formula & space group & system & method & result \\
\hline
MgCdZn₂S₄ & P3m1 & -1.5% uniaxial strain along [0001] & GGA-PBEsol & lowest ω_opt(Γ) (< 0 if imaginary) 40.39 cm⁻¹ \\
SnSi₄C₅ & I4̄m2 & - & GGA-PBE & lowest ω_opt(Γ) (< 0 if imaginary) 139.8 cm⁻¹ \\
BaLa2HfO6 & P4/mmm & - & PET-OMat-S (machine-learned potential) & lowest ω_opt(Γ) (< 0 if imaginary) -274.6 cm⁻¹ \\
Mo6AlIn & Pm-3 & - & SevenNet-l3i5 (machine-learned potential) & lowest ω_opt(Γ) (< 0 if imaginary) 110.0 cm⁻¹ \\
wurtzite cadmium(II) selenide & P6₃mc & +0.8% biaxial strain in the (11-20) plane & bond-order (force field) & lowest ω_opt(Γ) (< 0 if imaginary) 56.17 cm⁻¹ \\
Mg₃ZnO₄ & Pm3̄m & +2.25% shear strain between [001] and [110] & r²SCAN & lowest ω_opt(Γ) (< 0 if imaginary) 190.1 cm⁻¹; mean high-frequency relative permittivity 3.436; directionally averaged long-wavelength refractive index 1.853 \\
K2Na2OI2 & I4/mmm & - & SevenNet-l3i5 (machine-learned potential) & lowest ω_opt(Γ) (< 0 if imaginary) 11.92 cm⁻¹ \\
RbCs4F3Br2 & P4/mmm & - & PET-MAD-S 1.6+D3(BJ) (machine-learned potential) & lowest ω_opt(Γ) (< 0 if imaginary) -49.63 cm⁻¹ \\
tantalum diarsenide & I4/mmm & - & PBE+D3(BJ) & lowest ω_opt(Γ) (< 0 if imaginary) 170.3 cm⁻¹ \\
Sc₄InN₅ & C2/m & - & GGA-PBE & lowest ω_opt(Γ) (< 0 if imaginary) 123.2 cm⁻¹; mean high-frequency relative permittivity 9.875; directionally averaged long-wavelength refractive index 3.143 \\
GeSb₂Se₂Te₂ & Imm2 & - & SevenNet-l3i5 (machine-learned potential) & lowest ω_opt(Γ) (< 0 if imaginary) -97.86 cm⁻¹ \\
Ag3Bi & Pm-3m & - & LDA & lowest ω_opt(Γ) (< 0 if imaginary) 69.21 cm⁻¹ \\
ZrTiN₂ & P6̄m2 & - & GGA-PBEsol & lowest ω_opt(Γ) (< 0 if imaginary) 212.0 cm⁻¹ \\
Si₅C₄Ge & Imm2 & - & PET-OMat-S (machine-learned potential) & lowest ω_opt(Γ) (< 0 if imaginary) 127.2 cm⁻¹ \\
CuPt-ordered Ga₂PAs & - & - & GFN1-xTB (tight binding) & lowest ω_opt(Γ) (< 0 if imaginary) 58.88 cm⁻¹ \\
Sn5OS4 & I4/mmm & - & MACE-MPA-0 (machine-learned potential) & lowest ω_opt(Γ) (< 0 if imaginary) -218.4 cm⁻¹ \\
HgZn3S4 & Pm & +1% biaxial strain in the (010) plane & r²SCAN & lowest ω_opt(Γ) (< 0 if imaginary) 31.75 cm⁻¹ \\
Zr₂CN & P4/mmm & +3% biaxial strain in the (100) plane & LDA & lowest ω_opt(Γ) (< 0 if imaginary) 200.9 cm⁻¹ \\
trigonal tellurium & - & -2.4% biaxial strain in the (0001) plane, other dimensions held & r2SCAN+D3(BJ) & lowest ω_opt(Γ) (< 0 if imaginary) 90.19 cm⁻¹ \\
HfPd₂ & I4/mmm & - & WC & lowest ω_opt(Γ) (< 0 if imaginary) 136.4 cm⁻¹ \\
In₄AlP₅ & Imm2 & - & PET-OMat-S (machine-learned potential) & lowest ω_opt(Γ) (< 0 if imaginary) 56.51 cm⁻¹ \\
NiCoSn₂ & P6/mmm & - & MACE-MPA-0 (machine-learned potential) & lowest ω_opt(Γ) (< 0 if imaginary) 64.47 cm⁻¹ \\
cubic rubidium germanium tribromide & - & - & r²SCAN & lowest ω_opt(Γ) (< 0 if imaginary) -88.97 cm⁻¹ \\
InGaP₂ & P3m1 & +4.5% biaxial strain in the (0001) plane & PET-OMat-S+D3(BJ) (machine-learned potential) & lowest ω_opt(Γ) (< 0 if imaginary) 47.74 cm⁻¹ \\